Computed values

Crystal & System & Functional & Remark & Result \\
\hline
amorphous 1:3:6 indium-gallium-zinc oxide & O atom (bonded to 4 Zn; 2.80 Å from the defect) at an O vacancy holding one H (charge +1; as H on metal; the missing O was bonded to 2 Ga and 2 Zn; nearest metals Zn at 1.8 Å, Ga at 1.9 Å, Ga at 2.4 Å, Zn at 2.4 Å and Ga at 3.5 Å) & LAK on r²SCAN geometries & such values missed their lab check; a learned potential made the glass; the sign means little, as η is near 1 & ¹⁷O quadrupolar coupling constant C_Q 1.77 MHz \\
surface of amorphous HfO2, initially bare, where 0.8 O per nm² are each replaced by 2 Cl & recoil ejection of Hf from the surface, kick along the outward normal to the Hf atom, which has 5 Hf-O and 1 Hf-Cl bonds to the surface and lies 1.50 Å below the highest atom, 1.19 nm² cell at 0 K, one trajectory after a recoil of 18.69 eV, the departing fragment being the kicked atoms with any ligands that hung on them, less any that have broken away & r²SCAN molecular dynamics & a learned potential made the glass & magnetization inside the outgoing fragment's atomic spheres at 13.25 fs 0.00 μ_B; magnetization inside the outgoing fragment's atomic spheres at 24.26 fs 0.00 μ_B; magnetization inside the outgoing fragment's atomic spheres at 38.77 fs 0.00 μ_B; magnetization inside the outgoing fragment's atomic spheres at 52.04 fs 0.00 μ_B; magnetization inside the outgoing fragment's atomic spheres at 68.91 fs 0.00 μ_B; magnetization inside the outgoing fragment's atomic spheres at 86.86 fs 0.00 μ_B \\